Simulation summary

With r2SCAN+rVV10 and r2SCAN, we obtain for ordered Mg0.8Cd0.2Se in P3m1, No. 156 (remark: signs depend on the cell's orientation) a piezoelectric coefficient e15 of 0.15 C/m2, a piezoelectric coefficient e22 of -0.01 C/m2, a piezoelectric coefficient e31 of 0.20 C/m2 and a piezoelectric coefficient e33 of -0.45 C/m2. With DFT-r2SCAN, we obtain for CuAlTeS in Cc (remark: signs depend on the cell's orientation) a piezoelectric coefficient e11 of -0.15 C/m2, a piezoelectric coefficient e12 of 0.00 C/m2, a piezoelectric coefficient e13 of 0.02 C/m2, a piezoelectric coefficient e15 of -0.04 C/m2, a piezoelectric coefficient e24 of 0.05 C/m2 and a piezoelectric coefficient e26 of -0.01 C/m2. Calculations on Na2MgSiO4 in Pc, No. 7 with DFT-r2SCAN (remark: signs depend on the cell's orientation) yield a piezoelectric coefficient e11 of -0.82 C/m2, a piezoelectric coefficient e12 of 0.34 C/m2, a piezoelectric coefficient e13 of 0.48 C/m2, a piezoelectric coefficient e15 of 0.11 C/m2, a piezoelectric coefficient e24 of -0.06 C/m2 and a piezoelectric coefficient e26 of 0.31 C/m2. Calculations on BaGa2As2O7 in R32, No. 155 with DFT-r2SCAN (remark: signs depend on the cell's orientation) yield a piezoelectric coefficient e11 of -0.22 C/m2 and a piezoelectric coefficient e14 of -0.05 C/m2. With r2SCAN+U+rVV10 and HSE06, we obtain for V2OF7 in Cm (remark: signs depend on the cell's orientation) a piezoelectric coefficient e31 of 0.30 C/m2, a piezoelectric coefficient e32 of -0.02 C/m2, a piezoelectric coefficient e33 of 0.31 C/m2 and a piezoelectric coefficient e35 of -0.47 C/m2. Calculations on ordered W0.75Mo0.25S2 in P-6m2, No. 187 with r2SCAN+rVV10 and r2SCAN (remark: signs depend on the cell's orientation) yield a piezoelectric coefficient e22 of -0.04 C/m2. With DFT-r2SCAN, we obtain for Sr6Nb2O11 in P1, No. 1 (remark: signs depend on the cell's orientation) a piezoelectric coefficient e31 of -0.02 C/m2, a piezoelectric coefficient e32 of 0.03 C/m2, a piezoelectric coefficient e33 of -0.03 C/m2, a piezoelectric coefficient e34 of 0.02 C/m2, a piezoelectric coefficient e35 of 0.04 C/m2 and a piezoelectric coefficient e36 of -0.03 C/m2. With DFT-r2SCAN, we obtain for Y2ScInS6 in R3 (remark: signs depend on the cell's orientation) a piezoelectric coefficient e11 of -0.08 C/m2, a piezoelectric coefficient e14 of 0.05 C/m2, a piezoelectric coefficient e15 of 0.21 C/m2, a piezoelectric coefficient e22 of 0.07 C/m2, a piezoelectric coefficient e31 of 0.34 C/m2 and a piezoelectric coefficient e33 of 0.55 C/m2. Calculations on YBi2MnO6 in P1, No. 1 with r2SCAN+U and HSE06 (remark: signs depend on the cell's orientation) yield a piezoelectric coefficient e31 of 0.28 C/m2, a piezoelectric coefficient e32 of 0.10 C/m2, a piezoelectric coefficient e33 of 0.98 C/m2, a piezoelectric coefficient e34 of 0.09 C/m2, a piezoelectric coefficient e35 of -0.44 C/m2 and a piezoelectric coefficient e36 of -0.21 C/m2. With r2SCAN+U and HSE06, we obtain for FeV2Se4 in Cm (remark: signs depend on the cell's orientation) a piezoelectric coefficient e31 of -0.31 C/m2, a piezoelectric coefficient e32 of 0.01 C/m2, a piezoelectric coefficient e33 of -0.13 C/m2, a piezoelectric coefficient e34 of -0.02 C/m2, a piezoelectric coefficient e35 of 0.02 C/m2 and a piezoelectric coefficient e36 of 0.05 C/m2. With DFT-r2SCAN, we obtain for KYSiS4 in P2_1, No. 4 (remark: signs depend on the cell's orientation) a piezoelectric coefficient e14 of -0.03 C/m2, a piezoelectric coefficient e16 of -0.07 C/m2, a piezoelectric coefficient e21 of 0.12 C/m2, a piezoelectric coefficient e22 of 0.27 C/m2, a piezoelectric coefficient e23 of -0.11 C/m2 and a piezoelectric coefficient e25 of -0.02 C/m2. With r2SCAN+U and HSE06, we obtain for Cr3W(PO4)6 in P1 (remark: signs depend on the cell's orientation) a piezoelectric coefficient e21 of 0.22 C/m2, a piezoelectric coefficient e22 of 0.26 C/m2, a piezoelectric coefficient e23 of 0.05 C/m2, a piezoelectric coefficient e24 of -0.03 C/m2, a piezoelectric coefficient e25 of 0.09 C/m2 and a piezoelectric coefficient e26 of 0.07 C/m2. With DFT-r2SCAN, we obtain for CaAl2Si2O8 in P2_1, No. 4 (remark: signs depend on the cell's orientation) a piezoelectric coefficient e34 of 0.08 C/m2 and a piezoelectric coefficient e36 of -0.02 C/m2. Calculations on Ba2Ga2SiO7 in P2_1, No. 4 with DFT-r2SCAN (remark: signs depend on the cell's orientation) yield a piezoelectric coefficient e14 of -0.01 C/m2, a piezoelectric coefficient e16 of 0.02 C/m2, a piezoelectric coefficient e21 of 0.01 C/m2, a piezoelectric coefficient e22 of 0.02 C/m2, a piezoelectric coefficient e23 of 0.01 C/m2 and a piezoelectric coefficient e25 of 0.14 C/m2. Calculations on Ag2SiS3 in Cmc21 with DFT-r2SCAN (remark: signs depend on the cell's orientation) yield a piezoelectric coefficient e15 of -0.23 C/m2, a piezoelectric coefficient e24 of -0.23 C/m2, a piezoelectric coefficient e31 of -0.21 C/m2, a piezoelectric coefficient e32 of -0.12 C/m2 and a piezoelectric coefficient e33 of 0.04 C/m2. Calculations on LiTiP2O7 in P2_1, No. 4 with r2SCAN+U and HSE06 (remark: signs depend on the cell's orientation) yield a piezoelectric coefficient e14 of 0.03 C/m2, a piezoelectric coefficient e16 of 0.09 C/m2, a piezoelectric coefficient e21 of 0.35 C/m2, a piezoelectric coefficient e22 of 0.16 C/m2, a piezoelectric coefficient e23 of 0.40 C/m2 and a piezoelectric coefficient e25 of 0.00 C/m2.